Simulation summary

- alpha-quartz SiO2, substitutional Cr on the Si site, charge -2, spin 2, about C2 symmetry, nucleus: O with 2 Si at 1.59 to 1.64 Å, 4.34 Å from the atom with the most spin, mean of 2 alike: r2SCAN on HSE06 geometries quadrupole coupling eQVzz/h of ¹⁷O -4.58 MHz, net spin on the atom (in its Voronoi cell) 0.003 electrons